PtCuAl4 intermetallic in R-3m, no. 166, Si substitutional on Al (10-fold site), 1/16 substitution by GGA-PBEsol -> substitution energy 0.2 eV
AlBN2 in Pm, no. 6, C substitutional on N (4-fold site), 1/16 substitution by SevenNet-l3i5 (machine-learned potential) (remark: doubtful) -> substitution energy 2.9 eV
Ca2NH in P-3m1, no. 164, O substitutional on N, 1/9 substitution by SevenNet-l3i5 (machine-learned potential) -> substitution energy -3.8 eV
zeta-Fe2N-type W2C, Cl substitutional on C, 1/8 substitution by GGA-PBEsol -> substitution energy 5.2 eV
ordered WSe1.5Te0.5 in P3m1, no. 156, Sb substitutional on Te, 1/4 substitution by MACE-MPA-0+D3(BJ) (machine-learned potential) -> substitution energy 0.3 eV
ordered Si1.5Ge0.5C in P21, no. 4, Bi substitutional on Ge, 1/4 substitution by PET-OMat-S (machine-learned potential) -> substitution energy 2.5 eV
LaIrGe3 (lanthanum iridium germanide) in I4mm, no. 107, Sb substitutional on Ge (5-fold site), 1/15 substitution by PET-OMAD-S (machine-learned potential) -> substitution energy 0.4 eV
ordered MgSn0.5Ge0.5O3 in R3, no. 146, Bi substitutional on Ge, 1/4 substitution by GGA-PBE (remark: doubtful: it includes the strain energy of another functional's geometry) -> substitution energy 3.2 eV
NbSiC2 in P63mc, no. 186, As substitutional on C (next to 3 Nb and 1 Si), 1/16 substitution by DFT-LDA -> substitution energy 1.0 eV
Pt3TeSe5 in P3m1, no. 156, P substitutional on Se (site 3 of 5), 1/20 substitution by PET-OMat-S (machine-learned potential) (remark: doubtful: it includes the strain energy of another functional's geometry) -> substitution energy 0.5 eV
AlAs (aluminum arsenide), Mg substitutional on Al, 1/16 substitution by GGA-PBEsol (remark: doubtful: it includes the strain energy of another functional's geometry) -> substitution energy 0.9 eV
ordered W0.5Mo0.5Te2 in P-6m2, no. 187, In substitutional on Mo, 1/4 substitution by rev-vdW-DF2 (remark: doubtful) -> substitution energy 2.6 eV